First-principles data

## Ir2Pb2Tl (space group P-3m1, #164), ε = +2.4% along [0001], all other strain components zero
DFT (r2SCAN) results
electronic density of states at the Fermi level N(E_F): 0.315 states/eV per atom

## CdCu3O4 (space group Pm, #6), external pressure of 5 GPa
revPBE+D3(BJ) results
electronic density of states at the Fermi level N(E_F): 0.516 states/eV per atom

## Se3TeTi2 (space group P3m1, #156)
PBE+rVV10L results
electronic density of states at the Fermi level N(E_F): 0.458 states/eV per atom

## GeSiTa2 (space group Pmmm, #47)
PBE+SOC results
electronic density of states at the Fermi level N(E_F): 0.454 states/eV per atom
mean magnitude of the group velocity on the Fermi surface: 7.094 10⁵ m/s

## CoPd3Si4 (space group Pm, #6), +2.4% equibiaxial strain in (001), other strain components zero
DFT (PBE) results
electronic density of states at the Fermi level N(E_F): 0.280 states/eV per atom

## HfNi2Ta (space group P4/mmm, #123)
DFT (PBE) results
electronic density of states at the Fermi level N(E_F): 0.979 states/eV per atom
mean magnitude of the group velocity on the Fermi surface: 3.535 10⁵ m/s

## body-centered cubic molybdenum
DFT (PBE) results
electronic density of states at the Fermi level N(E_F): 0.596 states/eV per atom
mean magnitude of the group velocity on the Fermi surface: 8.075 10⁵ m/s
arithmetic mean of the Voigt and Reuss shear moduli: 119.5 GPa
VRH Young's modulus: 310.9 GPa
C11: 466.6 GPa
C12: 155.8 GPa
measured: shear modulus 120 GPa (polycrystal, arc-cast), Young's modulus 324 GPa (wire), C11 463.7 GPa (single crystal, 273 K), C12 167.6 GPa (single crystal, 300 K, adiabatic)

## Si4Ge3C (space group P-43m), +1.5% biaxial strain in the (001) plane
GFN1-xTB (tight binding) results
electronic density of states at the Fermi level N(E_F): 0.107 states/eV per atom
total energy per atom referenced to zero strain: 3.759 meV atom⁻¹
avg. in-plane stress (+ = tension): 2.026 GPa

## CCr2MoN2 (space group Amm2, #38), external pressure of 6 GPa
DFT (r2SCAN) results
electronic density of states at the Fermi level N(E_F): 0.550 states/eV per atom

## L21 CuNi2Sn
optB88-vdW results
electronic density of states at the Fermi level N(E_F): 0.570 states/eV per atom
mean magnitude of the group velocity on the Fermi surface: 6.057 10⁵ m/s

## alpha-tungsten
RPBE results
electronic density of states at the Fermi level N(E_F): 0.406 states/eV per atom

## CoMnNiW (space group Fmmm, #69), +1.5% equibiaxial strain in (001), other strain components zero
DFT-LDA results
electronic density of states at the Fermi level N(E_F): 1.376 states/eV per atom
avg. in-plane stress (+ = tension): 10.29 GPa

## NbP2Ta (space group P-6m2, #187), external pressure of 3 GPa
r2SCAN+rVV10 results
electronic density of states at the Fermi level N(E_F): 0.620 states/eV per atom
mean magnitude of the group velocity on the Fermi surface: 3.438 10⁵ m/s

## germanium antimonide (space group P4/mmm, #123)
LDA (VWN) results
electronic density of states at the Fermi level N(E_F): 0.528 states/eV per atom
mean magnitude of the group velocity on the Fermi surface: 11.72 10⁵ m/s

## AsCuH4 (space group Cmmm, #65), external pressure of 4 GPa
rev-vdW-DF2 results
electronic density of states at the Fermi level N(E_F): 0.185 states/eV per atom

## BaCaNbO6Ti (space group P4mm, #99), external pressure of 5 GPa
LAK results
electronic density of states at the Fermi level N(E_F): 0.216 states/eV per atom

## Pt4C (space group Pm-3m), on the lattice of Ir4C
DFT (r2SCAN) results
electronic density of states at the Fermi level N(E_F): 0.884 states/eV per atom

## FeMo (space group Pm-3m, #221)
revPBE results
electronic density of states at the Fermi level N(E_F): 0.759 states/eV per atom
mean magnitude of the group velocity on the Fermi surface: 4.158 10⁵ m/s
degree of spin polarisation around E_F: 24.13 %
C11: 254.9 GPa
C12: 185.5 GPa
C44: 107.5 GPa

## BMnN2 (space group P-6m2, #187)
rVV10 results
electronic density of states at the Fermi level N(E_F): 0.175 states/eV per atom
mean magnitude of the group velocity on the Fermi surface: 0.797 10⁵ m/s

## AgInPdTi (space group F-43m, #216), external pressure of 4 GPa
SCAN results
electronic density of states at the Fermi level N(E_F): 0.449 states/eV per atom
mean magnitude of the group velocity on the Fermi surface: 3.911 10⁵ m/s

## beta-tungsten carbide
DFT (PBEsol) results
electronic density of states at the Fermi level N(E_F): 0.556 states/eV per atom
E − E(WC-type): 453.7 meV atom⁻¹

## MoO4W (space group Cmmm, #65), uniaxial strain ∥ [010]: +0.75%
DFT (PBE) results
electronic density of states at the Fermi level N(E_F): 0.296 states/eV per atom
total energy per atom referenced to zero strain: 1.132 meV atom⁻¹
uniaxial stress σ (positive in tension): 4.396 GPa

## AuPdSb (space group P4/nmm, #129)
r2SCAN+rVV10 results
electronic density of states at the Fermi level N(E_F): 0.458 states/eV per atom

## C2MoTa (space group R-3m, #166), ε_biax = +3.6% in the (10-10) plane
DFT (PBEsol) results
electronic density of states at the Fermi level N(E_F): 0.461 states/eV per atom
mean magnitude of the group velocity on the Fermi surface: 6.040 10⁵ m/s
total energy per atom referenced to zero strain: 52.59 meV atom⁻¹
avg. in-plane stress (+ = tension): 20.74 GPa

## Mn6IrPt (space group P-6m2), +0.5% biaxial strain in the (0001) plane
DFT (r2SCAN) results
electronic density of states at the Fermi level N(E_F): 0.834 states/eV per atom

## AgCoInPd (space group F-43m, #216), external pressure of 4 GPa
r2SCAN+rVV10 results
electronic density of states at the Fermi level N(E_F): 0.627 states/eV per atom
mean magnitude of the group velocity on the Fermi surface: 5.379 10⁵ m/s
degree of spin polarisation around E_F: -54.38 %
largest local spin magnetic moment μ_spin: 2.029 μB

## O4TiW (space group Cmmm, #65), +2% equibiaxial strain in (010), other strain components zero
DFT (PBE) results
electronic density of states at the Fermi level N(E_F): 0.696 states/eV per atom
avg. in-plane stress (+ = tension): 11.44 GPa

## cobalt monoboride (space group Cmcm, #63)
DFT (PBEsol) results
electronic density of states at the Fermi level N(E_F): 0.346 states/eV per atom
mean magnitude of the group velocity on the Fermi surface: 3.212 10⁵ m/s

## CGeSi2 (space group P-4m2, #115)
DFT (PBE) results
electronic density of states at the Fermi level N(E_F): 0.134 states/eV per atom

## CoRuSi4 (space group P4/mmm)
DFT (PBEsol) results
electronic density of states at the Fermi level N(E_F): 0.413 states/eV per atom

## PtSi (space group P4/nmm)
DFT (PBEsol) results
electronic density of states at the Fermi level N(E_F): 0.119 states/eV per atom

## Pb2W (space group P6_422, #181)
DFT (r2SCAN) results
electronic density of states at the Fermi level N(E_F): 0.616 states/eV per atom
arithmetic mean of the Voigt and Reuss shear moduli: 36.25 GPa
VRH Young's modulus: 97.45 GPa
C11: 132.0 GPa
C12: 71.41 GPa
C13: 89.68 GPa